formula & system & functional & remark & Ga 1s XPS binding energy shift (initial-state approximation) referenced to the mean of all Ga sites in the defect-free film [eV] & Ga 1s binding energy shift in the initial-state approximation, relative to the same atom without the defect [eV] \\
\hline
amorphous In-Ga mixed oxide with a molar In-to-Ga ratio of 1:1 & Ga atom (with a share of the trapped electrons; neighbours O at 1.88, 1.90 and 1.95 Å; nearest metal In at 2.70 Å; 4.09 Å from the defect) at interstitial H (charge -1; as a hydroxyl; nearest metals Ga at 2.3 Å, Ga at 2.5 Å, In at 2.6 Å, Ga at 2.6 Å and In at 2.9 Å) & DFT-r2SCAN & not checked against measurements; a learned potential made the glass; metals trap two of the electrons, and in HSE06 such forms are almost never as stable as charge +1; includes a lasting rearrangement of the glass; without the cell's charged background, about 0.2 eV higher per unit of positive charge; with the core hole its sign may differ & 0.28 & 0.34 \\
non-crystalline In–Ga–Zn oxide with [In]:[Ga]:[Zn] = 1:4:1 & Ga atom (bonded to 4 O; 3.75 Å from the defect) at interstitial H (charge +1; as a hydroxyl; nearest metals Ga at 2.4 Å, Zn at 2.5 Å, In at 2.6 Å, In at 2.8 Å and Zn at 3.4 Å) & DFT-r2SCAN & not checked against measurements; a learned potential made the glass; without the cell's charged background, about 0.2 eV higher per unit of positive charge; with the core hole its sign may differ & 0.05 & 0.09 \\
amorphous Ga-Zn mixed oxide with a molar Ga-to-Zn ratio of 2:1 & Ga atom (neighbours O at 1.90, 1.95, 1.95 and 2.01 Å; H at 1.59 Å; nearest metal Ga at 2.92 Å; 1.59 Å from the defect) at interstitial H (charge -1; as H on metal; nearest metals Ga at 1.6 Å, Zn at 2.5 Å, Zn at 3.0 Å, Zn at 3.1 Å and Zn at 3.2 Å) & DFT-r2SCAN & not checked against measurements; a learned potential made the glass; usually not the lowest form at this charge; without the cell's charged background, about 0.2 eV higher per unit of positive charge; with the core hole its sign may differ & -0.65 & -0.61 \\
amorphous In-Ga mixed oxide with a molar In-to-Ga ratio of 3:1 & Ga atom (bonded to 4 O; 3.70 Å from the defect) at an O vacancy holding two H (charge +2; as one H on metal and a hydroxyl; the missing O was bonded to 2 In and 2 Ga; nearest metals Ga at 1.8 Å, In at 2.4 Å, Ga at 2.4 Å, In at 2.4 Å and Ga at 3.4 Å) & DFT-r2SCAN & not checked against measurements; a learned potential made the glass; without the cell's charged background, about 0.2 eV higher per unit of positive charge; with the core hole its sign may differ & -0.41 & -0.11 \\
non-crystalline In–Ga–Zn oxide with [In]:[Ga]:[Zn] = 3:2:1 & Ga atom (bonded to 4 O; 3.64 Å from the defect) at an O vacancy (charge +2; the missing O was bonded to 2 In, 1 Ga and 1 Zn; nearest metals Ga at 2.0 Å, In at 2.1 Å, Zn at 2.2 Å, In at 2.2 Å and In at 3.4 Å) & DFT-r2SCAN & not checked against measurements; a learned potential made the glass; without the cell's charged background, about 0.2 eV higher per unit of positive charge; with the core hole its sign may differ & 0.30 & 0.24 \\
amorphous In-Ga-Zn oxide (In:Ga:Zn = 3:1:1) & Ga atom (neighbours O at 1.82, 1.82 and 1.91 Å; H at 1.56 Å; nearest metal In at 3.01 Å; 1.56 Å from the defect) at an O vacancy holding one H (charge +1; as H on metal; the missing O was bonded to 2 In, 1 Ga and 1 Zn; nearest metals Ga at 1.7 Å, In at 2.2 Å, In at 2.3 Å, Zn at 2.7 Å and Ga at 3.2 Å) & DFT-r2SCAN & not checked against measurements; a learned potential made the glass; includes a lasting rearrangement of the glass; without the cell's charged background, about 0.2 eV higher per unit of positive charge; with the core hole its sign may differ & 0.41 & 0.23 \\
amorphous Ga2O3 & Ga atom (bonded to 4 O; 3.85 Å from the defect) at an O vacancy (charge +2; the missing O was bonded to 3 Ga; nearest metals Ga at 1.9 Å, Ga at 2.4 Å, Ga at 2.7 Å, Ga at 3.0 Å and Ga at 3.2 Å) & DFT-r2SCAN & not checked against measurements; a learned potential made the glass; without the cell's charged background, about 0.2 eV higher per unit of positive charge; with the core hole its sign may differ & 0.47 & 0.01 \\
amorphous In-Ga-Zn oxide (In:Ga:Zn = 2:3:1) & Ga atom (bonded to 4 O; 3.64 Å from the defect) at an O vacancy (charge 0; the missing O was bonded to 1 In and 2 Ga; nearest metals In at 1.6 Å, Ga at 1.8 Å, Ga at 2.1 Å, In at 2.9 Å and In at 3.6 Å) & DFT-r2SCAN & not checked against measurements; a learned potential made the glass; with the core hole its sign may differ & -0.04 & -0.01 \\